First-principles data

When an In atom (with a share of the trapped electrons; neighbours O at 2.07, 2.10 and 2.19 Å; nearest metal In at 2.66 Å; 1.47 Å from the defect) at an O vacancy (charge 0; the missing O was bonded to 3 In; nearest metals In at 1.5 Å, In at 2.3 Å, In at 2.8 Å, In at 3.8 Å and In at 3.9 Å) in amorphous InGaZnO_x (In/Ga/Zn molar ratio 4/1/1) is calculated with LAK ΔSCF on r2SCAN geometries (remark: not checked against measurements; a learned potential made the glass; includes a lasting rearrangement of the glass), the core-level In 3d binding-energy shift (relative to its element's mean in the defect-free film) is -0.11 eV.